Simulation summary

[PBEsol+DMFT] Mg2CrMn3S8 (R-3m): largest lasting moment of a d shell in the paramagnet = 3.866 μB, largest instantaneous moment of a d shell = 4.003 μB
[PBEsol+DMFT] LaCoSb2 (P4/nmm), neutral La_Co defect, cell size N_atoms = 32: largest lasting moment of a d shell in the paramagnet = 0.643 μB, largest instantaneous moment of a d shell = 1.503 μB
[PBEsol+DMFT] Mg5RhAg (P4/mmm): largest lasting moment of a d shell in the paramagnet = 0.024 μB, largest instantaneous moment of a d shell = 0.851 μB
[PBEsol+DMFT] TiCu3Al2 (P6_3/mmc): largest lasting moment of a d shell in the paramagnet = 0.260 μB, largest instantaneous moment of a d shell = 1.695 μB